Simulation summary

compound  symmetry  functional  remark  result
CeClN  P4/nmm, No. 129  r2SCAN  -  mean electron mass 20.00 m_e
La-Ir-Zn compound La6IrZn5  Cmmm, No. 65  r2SCAN  -  unscreened plasma energy of free electrons 3.21 eV; least unscreened plasma energy over polarisations 3.14 eV; lowest plasmon 11.78 eV; plasmonic quality −ε1/ε2 at 633 nm 0.14; sunlight absorbed by an opaque piece 38 %; daylight through a 10 nm film 21 %
HgMgO8S2  C2/m, No. 12  r2SCAN  -  electrons per atom (filled shells, Hg 5d) 9.9; band centre from the valence band top (filled shells, Hg 5d) -4.81 eV; electrons per atom (filled shells, S 3p) 1.2; band centre from the valence band top (filled shells, S 3p) -6.30 eV; electrons per atom (filled shells, O 2p) 5.0; band centre from the valence band top (filled shells, O 2p) -3.12 eV
barium chromium hafnium oxide Ba2CrHfO6  I4/mmm, No. 139  r²SCAN+U  -  mean Bader basin volume (Ba) 20.7 Å³; mean Bader basin volume (Cr) 6.9 Å³; mean Bader basin volume (Hf) 9.8 Å³; mean Bader basin volume (O) 12.3 Å³
lithium yttrium scandium selenide Li2YScSe4  P2/m, No. 10  r2SCAN  -  mean electron mass 0.63 m_e
silver aluminate  R3m, No. 160  r2SCAN  -  electrons per atom (filled shells, Ag 4d) 9.8; band centre from the valence band top (filled shells, Ag 4d) -2.70 eV; electrons per atom (filled shells, Al 3p) 0.7; band centre from the valence band top (filled shells, Al 3p) -4.15 eV; electrons per atom (filled shells, O 2p) 5.2; band centre from the valence band top (filled shells, O 2p) -3.06 eV
AsCaMg2Sb  P3m1, No. 156  r²SCAN+rVV10  -  electron mass (in the ab plane) 0.27 m_e; electron mass (along c) 2.1 m_e
AcH2I  P-3m1, No. 164  r²SCAN+rVV10  -  mean Bader basin volume (Ac) 24.1 Å³; mean Bader basin volume (H) 10.4 Å³; mean Bader basin volume (I) 46.7 Å³
rubidium metaborate  R-3c, No. 167  r2SCAN  -  shear modulus 12.3 GPa; Young's modulus 32.9 GPa; Poisson ratio 0.33; density 3.30 g/cm³; hydrostatic bulk modulus 28.4 GPa; universal anisotropy index 1.1
potassium silver fluoride K3Ag4F12  Im-3, No. 204  r2SCAN  -  states at the Fermi level per eV per atom of its element (Ag 4d) 0.73; states at the Fermi level per eV per atom of its element (F 2p) 0.18
yttrium manganese silicide Y2MnSi2  C2/m, No. 12  r2SCAN  -  bulk modulus 88 GPa
Ga2O18Se6Sr3  R-3c, No. 167  r²SCAN shifted to the HSE06 gap  -  onset of direct absorption at 1 per μm 5.50 eV; theoretical onset above band gap 0.14 eV; onset of direct absorption at 10 per μm 5.77 eV; direct absorption at 589 nm 0.00 per μm; efficiency of an ideal solar cell 0.5 μm thick by direct absorption 0.0 %
orthorhombic calcium silicon nitride  -  r²SCAN shifted to the HSE06 gap  -  onset of direct absorption at 1 per μm 4.89 eV; theoretical onset above band gap 0.15 eV; onset of direct absorption at 10 per μm 5.09 eV; direct absorption at 589 nm 0.00 per μm; efficiency of an ideal solar cell 0.5 μm thick by direct absorption 0.0 %
erbium zirconium sulfide Er2ZrS5  Pnma, No. 62  r2SCAN  4f levels left out  energy above hull 11 meV/atom; density 6.09 g/cm³
Ba-Au-Sn compound Ba2Au7Sn  P-4m2, No. 115  r2SCAN  -  states at Fermi level with spin-orbit coupling 0.41 per eV per atom
C16H18ClNO3  P-1, No. 2  r²SCAN+rVV10  -  electron density of states mass 6.9 m_e; effective density of conduction states at 300 K 4.5e+20 per cm³; distance to the next conduction band 0.02 eV; hole mass 3.4 m_e; hole density of states mass 4.0 m_e; effective density of valence states at 300 K 2e+20 per cm³
MgCoSiO4  Pnma  HSE06  -  theoretical least direct gap 4.53 eV
BaPt(PO4)2  C2/m  r2SCAN  -  distance to the next valence band 0.67 eV
CaYSn6  P4/mmm  r2SCAN  -  plasma frequency 6.27 eV; rms Fermi velocity 9.60 ×10⁵ m/s; resistivity times mean free path 12.8 ×10⁻¹⁶ Ω m²; lowest plasma frequency 6.04 eV; highest plasma frequency 6.71 eV; resistivity times mean free path along best axis 11.3 ×10⁻¹⁶ Ω m²
radium protactinium nitride RaPa2N4  Fd-3m, No. 227  r²SCAN shifted to the HSE06 gap  -  onset of direct absorption at 10 per μm 3.71 eV; direct absorption at 589 nm 0.00 per μm; efficiency of an ideal solar cell 0.5 μm thick by direct absorption 0.7 %
protactinium cobalt carbide Pa2CoC2  I4/mmm, No. 139  r2SCAN  -  colour CIELAB (L*) 76; colour CIELAB (a*) -2; colour CIELAB (b*) 1; colour CIELAB (C*) 3
ruthenium germanide RuGe2  C2/m, No. 12  r2SCAN  -  elastic constant (C46) 15.7 GPa
La3NiCu3  Imm2  r2SCAN  -  resistivity times mean free path along worst axis 19.3 ×10⁻¹⁶ Ω m²
cerium americium phosphide Ce5AmP6  C2/m, No. 12  HSE06  -  theoretical band gap 0.00 eV